Calculated properties

| Compound | Symmetry | Method | Result |
|---|---|---|---|
| ordered Zn0.5Cd0.5Te | P-4m2 | PBE | volume 32 Å³ per atom |
| C15 Mo2Hf | - | PBEsol | density of states within about 0.2 eV of the Fermi level 0.523 states/eV per atom; shear modulus (Hill average) 69.48 GPa; Young's modulus (Hill average) 187.9 GPa; elastic constant C11 292.6 GPa; elastic constant C12 172.0 GPa; elastic constant C44 76.35 GPa |